Relaxed structures from a DFT study of Se on N's site in ScAl7N8 (Cm)

They can include metastable forms and reference structures, such as a clean host or a free molecule. Learned potentials proposed many of the starting structures, and made any amorphous part.

A periodic cell (Al28N31Sc4Se, charge -3), relaxed in r2SCAN with forces of up to 0.18 eV/Å left:
64
Lattice="-5.0116 6.3218 5.4805 5.0116 6.3218 -5.4805 -5.0257 6.3218 -5.484" pbc="T T T"
Al 0.015 11.017 -8.269
N -0.62 9.444 -7.52
Al -2.478 9.492 -7.409
N -0.604 12.47 -7.33
Al -2.466 12.609 -7.315
Al -2.548 15.817 -7.293
Al -4.747 9.953 -5.728
N -2.759 9.461 -5.504
N 1.899 9.5 -5.491
Sc -0.204 9.572 -5.543
N -2.918 12.75 -5.492
Al -5.029 15.749 -5.462
N -3.087 15.828 -5.442
Al 2.109 7.894 -4.564
Al -2.46 11.164 -4.599
N -0.447 7.81 -4.517
Al -2.376 7.866 -4.545
Se -5.552 8.045 -4.45
N -0.578 11.27 -4.516
Al -2.493 14.247 -4.506
N -5.602 14.286 -4.504
N -5.59 17.266 -4.545
N -5.708 10.978 -4.41
N 1.991 4.747 -2.815
N -2.965 7.917 -2.76
N -3.097 11.043 -2.762
Al -0.01 11.093 -2.789
Al -4.995 14.203 -2.772
N -3.095 4.722 -2.726
Al -0.021 7.9 -2.712
N 1.871 7.891 -2.685
Al -5.022 11.035 -2.731
N -3.125 14.22 -2.708
Al 0.078 4.754 -2.595
Al -4.82 7.894 -2.149
N -0.682 6.374 -1.987
N -0.625 3.093 -1.86
N -5.726 9.588 -1.865
Al -7.414 12.637 -1.873
N -0.679 12.604 -1.928
Al -2.494 3.139 -1.801
Al -2.512 6.319 -1.825
Al -2.434 9.481 -1.837
N -0.525 9.513 -1.848
N -5.539 12.645 -1.837
Al -2.549 12.633 -1.847
Sc -9.826 12.396 -0.159
Sc 0.012 6.219 -0.084
N -2.964 6.262 0.04
Al -4.943 6.521 -0.042
Sc -4.939 9.361 0.032
N -2.838 9.501 -0.006
N -7.797 12.613 -0.015
Al -5.055 12.561 0.026
N -3.125 12.599 -0.03
Al -2.439 7.883 0.899
Al -2.439 11.071 0.894
Al -2.51 4.69 0.965
Al -7.392 11.033 0.986
N -5.685 7.825 1.126
N -5.559 11.127 1.07
N -3.096 7.874 2.745
N -3.138 4.766 2.791
Al -5.035 7.87 2.798

A periodic cell (Al28N31Sc4Se, charge -2, atomic moments summing to 0.5 μB), relaxed in r2SCAN with forces of up to 0.22 eV/Å left:
64
Lattice="-5.0116 6.3218 5.4805 5.0116 6.3218 -5.4805 -5.0257 6.3218 -5.484" pbc="T T T"
Al 0.017 11.052 -8.249
N -0.622 9.475 -7.514
Al -2.484 9.505 -7.393
Al -2.456 12.647 -7.303
N -0.564 12.56 -7.287
Al -2.554 15.831 -7.285
Al -4.759 9.973 -5.718
N -2.753 9.441 -5.489
Sc -0.235 9.548 -5.53
N 1.873 9.517 -5.484
N -2.892 12.763 -5.482
Al -5.027 15.759 -5.437
N -3.081 15.843 -5.432
Al 2.065 7.904 -4.557
Al -2.496 11.15 -4.597
N -0.443 7.799 -4.479
Al -2.383 7.863 -4.515
Se -5.577 8.039 -4.507
N -0.607 11.24 -4.495
N -5.613 14.289 -4.497
Al -2.478 14.263 -4.504
N -5.597 17.286 -4.527
N -5.755 10.999 -4.402
N 2.004 4.78 -2.791
N -3.114 11.047 -2.757
Al -0.021 11.093 -2.774
Al -4.992 14.227 -2.767
N -3.098 4.742 -2.713
N -2.991 7.924 -2.715
Al -0.017 7.905 -2.678
N 1.875 7.91 -2.671
Al -5.036 11.05 -2.731
N -3.115 14.238 -2.711
Al 0.083 4.768 -2.589
Al -4.846 7.929 -2.264
N -0.682 6.374 -1.955
N -0.625 3.115 -1.874
N -5.713 9.564 -1.866
N -0.688 12.623 -1.943
Al -7.415 12.657 -1.856
Al -2.501 3.156 -1.79
Al -2.511 6.317 -1.806
Al -2.435 9.505 -1.821
N -0.532 9.522 -1.822
Al -2.559 12.644 -1.846
N -5.541 12.661 -1.828
Sc -9.822 12.388 -0.175
Sc 0.041 6.223 -0.06
N -3.049 6.314 0.037
Al -4.994 6.424 0.022
Sc -4.953 9.426 0.04
N -2.871 9.502 0.005
N -7.795 12.621 0.008
Al -5.063 12.57 0.031
N -3.137 12.604 -0.027
Al -2.449 7.899 0.928
Al -2.446 11.085 0.905
Al -2.553 4.719 0.965
Al -7.403 11.044 1.004
N -5.641 7.832 1.068
N -5.559 11.125 1.076
N -3.147 4.783 2.809
Al -5.032 7.885 2.785
N -3.098 7.887 2.759

A periodic cell (Al28N31Sc4Se, atomic moments summing to 0.5 μB), relaxed in r2SCAN with forces of up to 0.32 eV/Å left:
64
Lattice="-5.0116 6.3218 5.4805 5.0116 6.3218 -5.4805 -5.0257 6.3218 -5.484" pbc="T T T"
Al 0.026 11.057 -8.245
N -0.618 9.475 -7.508
Al -2.476 9.496 -7.4
N -0.518 12.62 -7.263
Al -2.442 12.652 -7.3
Al -4.783 9.887 -5.723
Sc -4.788 18.615 -5.721
N -2.869 9.499 -5.502
Sc -0.155 9.526 -5.546
N 1.922 9.506 -5.502
N -2.906 12.696 -5.476
Al -5.004 15.743 -5.433
N -3.048 15.836 -5.447
Al 2.084 7.885 -4.567
Se -5.596 7.953 -4.641
N -0.495 7.825 -4.486
Al -2.43 7.895 -4.529
Al -2.453 11.129 -4.547
N -0.588 11.183 -4.495
Al -2.452 14.235 -4.53
N -5.608 14.276 -4.508
N -5.613 17.265 -4.515
N -5.677 10.967 -4.444
N 1.987 4.782 -2.764
Al 0.017 11.066 -2.785
Al -4.968 14.227 -2.774
N -3.091 4.746 -2.725
Al 0.068 4.8 -2.669
N -3.022 7.929 -2.696
Al -0.01 7.911 -2.687
N 1.889 7.899 -2.686
Al -4.993 11.028 -2.737
N -3.088 11.042 -2.747
N -3.078 14.241 -2.732
Al -4.879 7.901 -2.484
N -0.664 6.367 -1.954
N -0.663 12.624 -1.992
N -0.57 3.158 -1.918
N -5.636 9.48 -1.875
N -5.525 12.643 -1.858
Al -7.397 12.661 -1.874
Al -2.471 3.164 -1.821
Al -2.503 6.311 -1.82
Al -7.531 9.483 -1.821
Al -2.423 9.512 -1.816
N -0.52 9.52 -1.806
Al -2.539 12.645 -1.849
N -3.049 6.318 0.023
Sc 0.031 6.251 -0.044
N -2.925 9.477 -0.003
N -7.797 12.64 -0.01
Al -5.074 12.61 0.001
N -3.149 12.595 -0.032
Al -4.981 6.328 0.053
Sc -4.986 9.515 0.064
Al -2.506 4.709 0.944
Al -2.452 7.9 0.933
Al -2.46 11.075 0.91
N -5.584 7.825 0.979
Al -7.419 11.064 0.992
N -5.575 11.162 1.042
Al -5 7.884 2.745
N -3.079 7.887 2.749
N -3.093 4.762 2.79

A periodic cell (Al56N63Sc8Se, charge +1), relaxed in r2SCAN:
128
Lattice="-10.0372 -6.3218 -0.0035 10.0372 -6.3218 0.0035 0.0141 -6.3218 10.9645" pbc="T T T"
N -2.937 -9.559 0.01
Sc -5.022 -9.475 0.011
Al 0.043 -9.502 0.011
N 1.963 -9.47 0.005
Sc 5.016 -9.49 0.014
Al -5.634 -6.321 0.024
Se -3.149 -6.321 0.018
Sc -0.075 -6.322 0.001
N 2.009 -6.322 0.001
Al 5.029 -6.322 0.029
N 6.981 -6.322 0.012
N 1.963 -3.174 0.005
N -2.937 -3.084 0.01
Al 0.043 -3.141 0.01
Al -2.46 -11.111 0.945
Al 2.53 -7.878 0.946
Al 7.578 -7.854 0.948
Al 2.53 -4.766 0.946
N -0.565 -10.998 0.984
Al 2.48 -11 1
Al -7.557 -7.965 0.996
N -0.524 -8.04 1.019
N -5.705 -7.865 1.036
N 4.415 -7.812 0.984
N -5.705 -4.778 1.036
N 4.416 -4.831 0.983
N -0.523 -4.603 1.019
N -0.564 -1.645 0.984
Al -2.35 -8.206 1.123
Al -2.349 -4.437 1.123
Al 5.036 -7.883 2.746
Al 5.036 -4.76 2.746
N -3.083 -11.082 2.754
Al 0.005 -11.049 2.768
N 1.902 -11.044 2.792
Al -10.032 -7.916 2.764
N -8.135 -7.922 2.788
Al -5.007 -7.891 2.759
N -3.091 -7.926 2.811
Al 0.062 -7.926 2.781
N 1.951 -7.918 2.771
N 6.955 -7.883 2.758
Al -5.006 -4.752 2.759
N -3.091 -4.718 2.81
Al 0.062 -4.718 2.781
N 1.951 -4.726 2.77
N -5.653 -6.322 3.545
N 4.392 -6.322 3.546
N -0.649 -9.483 3.552
N -0.649 -3.16 3.553
Al -2.451 -12.644 3.662
N -0.54 -12.643 3.671
Al 2.496 -12.644 3.653
Al -7.456 -9.486 3.67
N -5.546 -9.487 3.669
Al -2.53 -9.509 3.689
Al 2.581 -9.48 3.674
N 4.491 -9.478 3.673
Al 7.508 -9.456 3.693
Al -2.44 -6.322 3.667
N -0.523 -6.322 3.66
Al 2.515 -6.322 3.65
N -2.958 -12.644 5.48
Al 0.034 -12.644 5.511
N 1.987 -12.644 5.507
Sc 5.008 -12.644 5.488
N -7.971 -9.479 5.484
Al -5.001 -9.483 5.516
N -3.051 -9.477 5.506
Sc -0.001 -9.48 5.481
N 2.065 -9.487 5.487
Al 5.036 -9.482 5.519
N 6.986 -9.489 5.51
N -2.96 -6.322 5.481
Al 0.024 -6.322 5.515
N 1.978 -6.322 5.501
Sc 5.003 -6.322 5.483
Sc 0 -3.164 5.481
Al -2.468 -14.236 6.381
Al 2.561 -14.238 6.43
Al -2.468 -11.052 6.381
Al 7.558 -11.082 6.433
Al -7.493 -11.045 6.418
Al 2.561 -11.05 6.43
Al -2.48 -7.883 6.43
Al 2.544 -7.92 6.421
N -0.586 -14.136 6.464
N -0.586 -11.152 6.463
N -5.615 -10.971 6.467
N 4.439 -10.97 6.481
N -5.597 -7.995 6.477
N 4.422 -7.995 6.47
N -0.598 -7.81 6.468
N -0.598 -4.834 6.468
N -3.082 -14.263 8.177
Al 0.07 -14.227 8.21
N 1.961 -14.218 8.238
N -8.127 -11.059 8.221
Al 0.07 -11.062 8.211
N 1.96 -11.07 8.238
N 6.96 -11.052 8.247
Al -4.999 -11.049 8.22
N -3.081 -11.026 8.178
Al 5.049 -11.045 8.242
Al -4.988 -7.92 8.238
N -3.077 -7.914 8.243
Al 0.01 -7.891 8.223
N 1.91 -7.907 8.225
Al 5.038 -7.917 8.224
Al 0.01 -4.753 8.223
Al -2.39 -12.644 8.79
Al -7.517 -12.644 9.042
N -0.558 -12.644 8.977
N -5.633 -9.492 9.041
N 4.404 -9.473 9.044
N -0.614 -6.322 9.045
Al -2.434 -15.81 9.135
N -0.523 -15.797 9.142
Al 2.52 -15.807 9.123
N -5.629 -12.644 9.084
Al 2.573 -12.644 9.146
Al 7.53 -12.644 9.131
Al -2.434 -9.478 9.135
N -0.523 -9.491 9.142
Al 2.52 -9.481 9.122
N 4.491 -12.644 9.152
Sc -9.953 -12.644 10.949
N -7.825 -12.644 10.958

A periodic cell (Al28N31Sc4Se, charge +1), relaxed in HSE06:
64
Lattice="-5.0116 6.3218 5.4805 5.0116 6.3218 -5.4805 -5.0257 6.3218 -5.484" pbc="T T T"
Al 0.046 11.036 -8.163
N -0.627 9.462 -7.398
Al -2.513 9.442 -7.284
Al -2.439 12.642 -7.318
N -0.533 12.642 -7.311
Al -0.606 6.32 -5.457
Se 1.878 6.32 -5.468
Sc 0.019 9.444 -5.474
Al -4.978 9.513 -5.475
N -3.063 9.479 -5.479
N 2.092 9.536 -5.472
Sc -5.001 12.642 -5.491
N -2.941 12.642 -5.499
Al -4.978 15.771 -5.475
N -3.063 15.805 -5.479
Al -2.459 11.049 -4.605
Al -2.459 14.235 -4.605
Al -2.565 7.948 -4.482
N -0.703 7.861 -4.452
N -5.504 8.018 -4.471
N -5.603 10.986 -4.507
N -0.58 11.131 -4.529
N -5.603 14.298 -4.507
N -5.504 17.266 -4.471
Al 2.702 8.199 -4.36
N -3.073 11.025 -2.802
Al 0.047 11.05 -2.772
N -3.073 14.259 -2.802
N -3.086 4.721 -2.674
N 1.947 4.708 -2.676
Al 0.02 4.754 -2.736
Al -4.965 7.926 -2.682
N -3.086 7.919 -2.674
Al 0.02 7.886 -2.736
N 1.947 7.933 -2.676
Al -4.998 11.054 -2.747
Al -4.998 14.23 -2.747
Al -2.382 12.642 -2.187
N -0.543 12.642 -1.986
N -0.605 6.32 -1.932
N -5.639 9.501 -1.917
Al -7.537 12.642 -1.91
N -5.642 12.642 -1.878
Al -2.422 3.15 -1.822
N -0.519 3.15 -1.826
Al -2.494 6.32 -1.831
Al -7.524 9.52 -1.804
Al -2.422 9.49 -1.823
N -0.519 9.49 -1.826
Al -4.991 6.32 0.016
N -3.041 6.32 0.007
N -2.92 9.426 0.008
Sc -4.993 9.518 0.007
N -7.902 12.642 -0.006
Sc -0.013 12.642 -0.008
Al -2.454 4.775 0.925
Al -2.454 7.865 0.924
N -5.592 7.831 0.952
Al -7.576 11.014 0.998
N -5.715 11.101 1.028
Al -2.31 10.763 1.12
N -3.078 4.736 2.727
Al -4.965 7.912 2.708
N -3.078 7.904 2.726

A periodic cell (Al28N31Sc4Se, net moment 1 μB), relaxed in HSE06 with forces of up to 0.10 eV/Å left:
64
Lattice="-5.0116 6.3218 5.4805 5.0116 6.3218 -5.4805 -5.0257 6.3218 -5.484" pbc="T T T"
Al 0.044 11.025 -8.152
N -0.629 9.447 -7.378
Al -2.513 9.437 -7.282
Al -2.434 12.641 -7.316
N -0.531 12.642 -7.303
Al -0.696 6.32 -5.456
Se 1.873 6.32 -5.466
Sc 0.023 9.428 -5.463
Al -4.971 9.491 -5.462
N -3.057 9.49 -5.479
N 2.094 9.534 -5.48
Sc -4.987 12.643 -5.493
N -2.927 12.641 -5.494
Al -4.97 15.795 -5.463
N -3.056 15.791 -5.48
Al -2.446 11.046 -4.602
Al -2.446 14.236 -4.603
Al -2.594 7.934 -4.503
N -5.599 10.995 -4.521
N -0.569 11.123 -4.534
N -5.6 14.292 -4.52
N -0.711 7.865 -4.434
N -5.51 8.066 -4.419
Al 2.71 8.201 -4.356
N -5.516 17.217 -4.414
N -3.082 11.019 -2.808
Al -5.005 11.053 -2.755
Al 0.054 11.051 -2.769
Al -5.005 14.231 -2.755
N -3.082 14.265 -2.809
N -3.086 4.723 -2.676
N 1.937 4.709 -2.665
Al 0.013 4.75 -2.729
Al -4.966 7.936 -2.675
N -3.086 7.917 -2.674
Al 0.014 7.89 -2.729
N 1.939 7.929 -2.668
Al -2.393 12.642 -2.196
N -0.567 12.645 -2.064
N -0.608 6.32 -1.926
N -5.641 9.514 -1.9
Al -7.537 12.639 -1.91
N -5.631 12.642 -1.891
Al -2.421 3.149 -1.827
N -0.521 3.147 -1.822
Al -2.496 6.32 -1.836
Al -7.525 9.523 -1.803
Al -2.421 9.491 -1.825
N -0.522 9.493 -1.822
Sc -0.121 12.631 -0.061
Al -4.99 6.319 0.017
N -3.041 6.32 0.003
N -2.919 9.426 0.003
Sc -4.99 9.534 0.014
N -7.804 12.642 -0.025
Al -2.447 4.772 0.915
N -5.581 7.839 0.942
Al -2.448 7.867 0.917
Al -7.604 11.025 0.975
N -5.722 11.097 1.046
Al -2.307 10.759 1.128
N -3.07 4.733 2.711
Al -4.96 7.913 2.707
N -3.072 7.905 2.715

A periodic cell (Al28N31Sc4Se, charge -1, net moment 2 μB), relaxed in HSE06 with forces of up to 0.14 eV/Å left:
64
Lattice="-5.0116 6.3218 5.4805 5.0116 6.3218 -5.4805 -5.0257 6.3218 -5.484" pbc="T T T"
Al 0.07 11.015 -8.132
N -0.62 9.441 -7.367
Al -2.401 12.642 -7.385
Al -2.504 9.451 -7.3
N -0.497 12.642 -7.296
Al -0.718 6.32 -5.457
Sc 4.608 6.32 -5.451
Sc 0.053 9.375 -5.456
Al -4.961 9.543 -5.471
N -3.055 9.503 -5.501
N 2.129 9.514 -5.456
Sc -4.951 12.642 -5.496
N -2.889 12.642 -5.528
Al -4.961 15.741 -5.471
N -3.055 15.781 -5.501
Al -2.422 11.045 -4.626
N -0.546 11.104 -4.554
Al -2.422 14.239 -4.626
Al -2.66 7.935 -4.488
N -5.589 11.025 -4.504
N -5.589 14.259 -4.504
N -0.78 7.858 -4.428
N -5.411 8.137 -4.404
Al 2.773 8.115 -4.383
N -5.411 17.147 -4.404
N -3.068 11.024 -2.83
Al 0.053 11.046 -2.781
N -3.068 14.26 -2.83
N 1.94 4.705 -2.698
Al 0.012 4.76 -2.749
Al -4.941 7.947 -2.651
Al 0.012 7.88 -2.749
N 1.94 7.935 -2.698
Al -5 11.068 -2.733
Al -5 14.216 -2.733
N -3.069 4.711 -2.63
N -3.069 7.929 -2.63
Al -2.372 12.642 -2.196
N -0.543 12.642 -2.08
N -0.596 6.32 -1.921
N -5.631 9.521 -1.886
Al -7.609 12.642 -1.884
N -5.707 12.642 -1.894
Al -2.405 3.126 -1.805
N -0.506 3.157 -1.828
Al -2.483 6.32 -1.815
Al -7.515 9.511 -1.819
Al -2.404 9.514 -1.805
N -0.505 9.484 -1.828
Se -3.247 12.642 -0.06
Al -4.973 6.32 0.025
N -3.031 6.32 0.021
N -2.883 9.448 0.024
Sc -4.958 9.587 0.024
N -7.925 12.642 -0.004
Al -2.438 4.763 0.93
N -5.558 7.858 0.927
Al -2.438 7.877 0.93
Al -7.671 11.028 0.993
Al -2.238 10.847 1.097
N -5.791 11.105 1.053
N -3.078 4.725 2.721
Al -4.958 7.917 2.7
N -3.078 7.915 2.721

A periodic cell (Al28N31Sc4Se, charge -3, net moment 2 μB), relaxed in HSE06:
64
Lattice="-5.0116 6.3218 5.4805 5.0116 6.3218 -5.4805 -5.0257 6.3218 -5.484" pbc="T T T"
Al 0.077 11.006 -8.084
N -0.613 9.418 -7.363
Al -2.397 12.635 -7.442
Al -2.5 9.48 -7.338
N -0.49 12.639 -7.273
Al -4.952 9.544 -5.488
N -3.053 9.56 -5.54
Sc -4.927 12.631 -5.494
N -2.867 12.637 -5.547
Al -4.964 15.722 -5.499
N -3.068 15.708 -5.544
Al -1.011 6.302 -5.42
Sc 0.067 9.286 -5.443
N 2.166 9.395 -5.415
Al -2.399 11.063 -4.618
N -0.517 11.07 -4.595
Al -2.397 14.215 -4.619
Al 2.853 7.766 -4.5
Al -2.834 7.992 -4.454
N -5.584 11.003 -4.522
N -5.579 14.261 -4.528
N -0.935 7.888 -4.391
N -5.168 8.107 -4.403
N -5.177 17.161 -4.405
Al -0.007 4.756 -2.767
Al 0 7.864 -2.779
N 1.941 7.908 -2.752
Al 0.058 11.012 -2.819
N -3.042 11.051 -2.822
Al -5.001 14.188 -2.752
N -3.047 14.218 -2.815
N 1.94 4.711 -2.742
Al -4.998 11.093 -2.738
Al -4.931 7.951 -2.603
N -3.078 4.688 -2.53
N -3.068 7.934 -2.539
N -0.434 12.636 -2.142
Al -7.675 12.637 -1.972
N -5.827 12.649 -2.02
N -0.586 6.314 -1.912
Al -7.51 9.463 -1.857
N -5.621 9.536 -1.872
Al -2.311 12.637 -1.95
Al -2.393 3.065 -1.765
N -0.498 3.151 -1.83
Al -2.473 6.311 -1.778
N -0.494 9.473 -1.848
Al -2.386 9.555 -1.773
Se -3.775 12.542 -0.105
Al -4.949 6.321 0.034
Sc -4.914 9.697 0.041
N -7.949 12.632 -0.037
Sc -0.216 12.638 -0.026
N -3.007 6.307 0.062
N -2.811 9.526 0.061
Al -2.431 4.685 0.927
N -5.525 7.896 0.883
Al -2.426 7.925 0.926
Al -7.855 10.946 1.031
Al -2.146 11.156 0.995
N -5.972 11.042 1.117
N -3.087 4.675 2.7
Al -4.957 7.94 2.661
N -3.091 7.952 2.698

A periodic cell (Al28N31Sc4Se, charge -2, net moment 1 μB), relaxed in HSE06:
64
Lattice="-5.0116 6.3218 5.4805 5.0116 6.3218 -5.4805 -5.0257 6.3218 -5.484" pbc="T T T"
Al 0.079 11.01 -8.11
N -0.624 9.439 -7.362
Al -2.398 12.642 -7.413
Al -2.504 9.457 -7.315
N -0.494 12.642 -7.288
Al -0.759 6.32 -5.453
Sc 4.523 6.32 -5.463
Sc 0.065 9.323 -5.451
Al -4.956 9.544 -5.468
N -3.053 9.514 -5.515
Sc -4.937 12.642 -5.484
N -2.875 12.642 -5.542
Al -4.956 15.74 -5.468
N -3.053 15.77 -5.515
N 2.143 9.51 -5.444
Al -2.405 11.044 -4.637
N -0.532 11.094 -4.565
Al -2.405 14.24 -4.637
Al -2.714 7.936 -4.481
N -5.582 11.025 -4.498
N -5.582 14.258 -4.498
N -0.833 7.855 -4.402
N -5.345 8.136 -4.388
Al 2.81 8.078 -4.422
N -5.345 17.148 -4.388
Al 0.007 4.761 -2.751
Al 0.007 7.879 -2.751
N -3.059 11.024 -2.847
Al 0.053 11.038 -2.789
N -3.059 14.26 -2.847
N 1.939 4.707 -2.722
N 1.939 7.934 -2.722
Al -4.993 11.073 -2.715
Al -4.993 14.211 -2.716
N -3.065 4.708 -2.6
N -3.065 7.932 -2.6
Al -4.933 7.952 -2.629
Al -2.367 12.642 -2.187
N -0.534 12.642 -2.098
N -0.586 6.32 -1.908
N -5.636 9.524 -1.881
Al -7.629 12.642 -1.885
N -5.74 12.642 -1.911
Al -2.398 3.107 -1.788
N -0.5 3.157 -1.827
Al -2.475 6.32 -1.8
Al -7.516 9.505 -1.834
Al -2.398 9.533 -1.788
N -0.5 9.484 -1.827
Se -3.341 12.642 -0.102
Al -4.963 6.32 0.03
N -3.019 6.32 0.035
N -2.868 9.452 0.036
Sc -4.947 9.639 0.03
N -7.936 12.642 -0.01
Al -2.433 4.754 0.935
N -5.543 7.868 0.915
Al -2.433 7.887 0.935
Al -7.725 11.026 0.999
Al -2.202 10.883 1.058
N -5.844 11.107 1.079
N -3.083 4.721 2.717
Al -4.959 7.924 2.691
N -3.083 7.919 2.717

A periodic cell (Al28N31Sc4Se, charge +1), relaxed in DD-RSH-CAM:
64
Lattice="-5.0116 6.3218 5.4805 5.0116 6.3218 -5.4805 -5.0257 6.3218 -5.484" pbc="T T T"
Al 0.047 11.034 -8.165
N -0.628 9.461 -7.398
Al -2.514 9.442 -7.284
Al -2.436 12.642 -7.319
N -0.532 12.642 -7.312
Al -0.613 6.32 -5.455
Se 1.88 6.32 -5.467
Sc 0.019 9.444 -5.473
Al -4.978 9.513 -5.472
N -3.063 9.479 -5.478
N 2.093 9.537 -5.47
Sc -5.001 12.642 -5.492
N -2.939 12.642 -5.5
Al -4.978 15.771 -5.473
N -3.063 15.805 -5.478
Al -2.458 11.05 -4.606
Al -2.458 14.234 -4.606
Al -2.563 7.949 -4.481
N -0.706 7.86 -4.453
N -5.505 8.021 -4.47
N -5.603 10.986 -4.507
N -0.581 11.132 -4.528
N -5.603 14.298 -4.507
N -5.505 17.263 -4.47
Al 2.704 8.203 -4.358
N -3.073 11.026 -2.804
Al 0.047 11.052 -2.773
N -3.073 14.258 -2.804
N -3.087 4.72 -2.674
N 1.947 4.705 -2.677
Al 0.018 4.755 -2.737
Al -4.965 7.928 -2.684
N -3.087 7.92 -2.674
Al 0.019 7.885 -2.737
N 1.947 7.935 -2.676
Al -5 11.053 -2.748
Al -5 14.231 -2.748
Al -2.381 12.642 -2.192
N -0.544 12.642 -1.987
N -0.606 6.32 -1.933
N -5.64 9.501 -1.918
Al -7.535 12.642 -1.91
N -5.645 12.642 -1.877
Al -2.42 3.15 -1.821
N -0.519 3.151 -1.826
Al -2.495 6.32 -1.832
Al -7.525 9.52 -1.804
Al -2.42 9.49 -1.822
N -0.519 9.49 -1.827
Al -4.991 6.32 0.018
N -3.04 6.32 0.008
N -2.918 9.425 0.01
Sc -4.992 9.518 0.007
N -7.901 12.642 -0.005
Sc -0.015 12.642 -0.008
Al -2.452 4.776 0.925
Al -2.452 7.865 0.925
N -5.592 7.83 0.952
Al -7.574 11.013 1
N -5.718 11.102 1.028
Al -2.308 10.758 1.122
N -3.079 4.737 2.727
Al -4.965 7.91 2.708
N -3.079 7.903 2.727

A periodic cell (Al28N31Sc4Se, charge -1, net moment 2 μB), relaxed in DD-RSH-CAM with forces of up to 0.18 eV/Å left:
64
Lattice="-5.0116 6.3218 5.4805 5.0116 6.3218 -5.4805 -5.0257 6.3218 -5.484" pbc="T T T"
Al 0.07 11.015 -8.136
N -0.621 9.442 -7.369
Al -2.398 12.642 -7.389
Al -2.505 9.45 -7.299
N -0.495 12.642 -7.294
N -2.908 6.32 -5.482
Al -0.717 6.32 -5.456
Sc 0.053 9.378 -5.457
Al -4.96 9.543 -5.468
N -3.054 9.503 -5.5
N 2.129 9.518 -5.454
Sc -4.952 12.642 -5.497
N -2.889 12.642 -5.53
Al -4.96 15.741 -5.468
N -3.054 15.782 -5.501
Sc 4.602 6.32 -5.446
Al -2.421 11.046 -4.628
N -0.548 11.106 -4.551
Al -2.421 14.238 -4.628
Al -2.654 7.936 -4.487
N -5.59 11.023 -4.504
N -5.59 14.26 -4.504
N -0.779 7.857 -4.429
N -5.412 8.139 -4.406
Al 2.774 8.119 -4.382
N -5.412 17.145 -4.406
N -3.067 11.024 -2.833
Al 0.052 11.048 -2.78
N -3.067 14.26 -2.833
N 1.938 4.702 -2.697
Al 0.01 4.761 -2.75
Al -4.942 7.947 -2.655
Al 0.01 7.879 -2.75
N 1.939 7.938 -2.697
Al -5.001 11.067 -2.735
Al -5.001 14.217 -2.735
N -3.072 4.711 -2.632
N -3.071 7.929 -2.632
Al -2.373 12.642 -2.201
N -0.545 12.642 -2.077
N -0.598 6.32 -1.921
N -5.632 9.52 -1.888
Al -7.605 12.642 -1.884
N -5.709 12.642 -1.895
Al -2.403 3.127 -1.804
N -0.507 3.157 -1.828
Al -2.485 6.32 -1.816
Al -7.516 9.512 -1.819
Al -2.403 9.513 -1.805
N -0.506 9.483 -1.828
Se -3.243 12.642 -0.066
Al -4.973 6.32 0.027
N -3.03 6.32 0.022
N -2.882 9.444 0.027
Sc -4.958 9.585 0.024
Al -2.437 4.765 0.932
N -5.56 7.856 0.929
Al -2.437 7.876 0.932
Al -7.666 11.026 0.994
Al -2.238 10.843 1.099
N -5.791 11.105 1.052
N -3.08 4.726 2.722
Al -4.959 7.915 2.701
N -3.08 7.914 2.722

A periodic cell (Al28N31Sc4Se, charge -2, net moment 1 μB), relaxed in DD-RSH-CAM with forces of up to 0.11 eV/Å left:
64
Lattice="-5.0116 6.3218 5.4805 5.0116 6.3218 -5.4805 -5.0257 6.3218 -5.484" pbc="T T T"
Al 0.079 11.01 -8.115
N -0.626 9.44 -7.364
Al -2.393 12.642 -7.417
Al -2.506 9.456 -7.314
N -0.49 12.642 -7.286
Al -0.756 6.32 -5.452
Sc 4.517 6.32 -5.459
Sc 0.065 9.327 -5.452
Al -4.954 9.543 -5.464
N -3.053 9.513 -5.513
Sc -4.938 12.642 -5.485
N -2.876 12.642 -5.544
Al -4.954 15.741 -5.464
N -3.053 15.771 -5.513
N 2.141 9.515 -5.442
Al -2.406 11.044 -4.639
N -0.534 11.095 -4.563
Al -2.406 14.24 -4.639
Al -2.704 7.937 -4.481
N -5.582 11.024 -4.498
N -5.582 14.26 -4.499
N -0.829 7.856 -4.402
N -5.348 8.137 -4.389
Al 2.807 8.084 -4.42
N -5.348 17.147 -4.389
N -3.059 11.024 -2.851
N -3.059 14.26 -2.851
Al 0.005 7.879 -2.75
Al 0.052 11.041 -2.787
N 1.937 4.703 -2.72
Al 0.005 4.761 -2.75
N 1.937 7.937 -2.72
Al -4.994 11.072 -2.717
Al -4.994 14.212 -2.717
N -3.067 4.708 -2.602
N -3.067 7.932 -2.602
Al -4.932 7.952 -2.634
Al -2.367 12.642 -2.194
N -0.536 12.642 -2.094
N -0.589 6.32 -1.908
N -5.637 9.522 -1.883
Al -7.624 12.642 -1.885
N -5.742 12.642 -1.913
Al -2.397 3.108 -1.787
N -0.501 3.156 -1.826
Al -2.477 6.32 -1.801
Al -7.517 9.506 -1.833
Al -2.396 9.532 -1.787
N -0.501 9.484 -1.826
Se -3.339 12.641 -0.107
Al -4.963 6.32 0.031
N -3.017 6.32 0.036
N -2.87 9.447 0.038
Sc -4.946 9.635 0.029
N -7.927 12.642 -0.009
Al -2.432 4.755 0.936
N -5.545 7.867 0.918
Al -2.432 7.886 0.936
Al -7.715 11.026 1
Al -2.204 10.878 1.06
N -5.841 11.106 1.078
N -3.085 4.723 2.718
Al -4.96 7.921 2.693
N -3.085 7.917 2.718
